Formula; Symmetry; System; Theory; Remark; Result
OH-terminated α-cristobalite SiO2(101) bearing 4.9 single Si–OH groups per square nanometer; -; "surface O atom (bonded to Si; accepting an H bond from N, accepting 2 H bonds from O; 0.1 Å below the adsorbate-free surface's top heavy atom) beside reacted Ta(NtBu)(NMe2)3 (turned into C10H29N4Ta (with H2 from the slab, on O)), coverage 0.61 per nm²"; r2SCAN+rVV10; other products may be lower; "bond length d(O-Si) 1.58 angstrom; min. accepted H-bond length (H···A, donor O) 1.81 angstrom; H···acceptor distance of the hydrogen bond accepted from N 1.80 angstrom"
Si(100)-(2×1) with the dangling bond of every dimer atom saturated by one Cl; -; O atom (bonded to 2 Si of the surface) of reacted H2O2 (split into H2O (with no bond to the surface) and O (on Si)), coverage 0.85 per nm²; r2SCAN+rVV10; other products may be lower; "r(O_ads–Si_surf) 1.63 angstrom; z − z(top heavy atom of the adsorbate-free surface) -1.4 angstrom"
β-Si3N4; P63/m, hexagonal; O–O defect pair (O_i–O_i), charge -1, C1 symmetry; RPBE at r2SCAN's lattice; -; "shortest O–Si bond length at the defect 1.608 angstrom; avg. O–Si separation (2 Si neighbours, O of the defect more distant from its closest Si) 1.681 angstrom; length of the defect's N-N bond 1.373 angstrom"